| Crystal | Symmetry | System | Method | Remark | Highest optical phonon frequency at Γ [cm-1] | experiment |
|---|---|---|---|---|---|---|
| C₈H₁₂N₄ | P1̄, No. 2 | at 1 GPa | HSE06+D3(BJ) | without LO-TO splitting | 3195 | - |
| MgLi₂PbS₄ | I4̄2m, No. 121 | - | DFT (r2SCAN) | without LO-TO splitting | 373 | - |
| CoNi3Au3In3 | P3m1 | - | SevenNet-l3i5 (machine-learned potential) | without LO-TO splitting | 211 | - |
| La₂Hf₂O₇ | P2₁, No. 4 | on the lattice of La2Ti2O7 | DFT (PBEsol) | without LO-TO splitting | 858 | unstrained La2Hf2O7 (pyrochlore, Fd-3m): highest zone-centre phonon = 755 cm⁻¹ (powder, highest Raman-active mode, F2g, Raman spectroscopy) |